## KNaTiO3 in C2/c
HSE06 hybrid DFT results
calculated band gap: 5.48 eV